DFT results

LDA predicts that a 2D slab of CaTlBr3 (P21/m) (2-layer-thick film) has an ionization potential of 6.57 eV.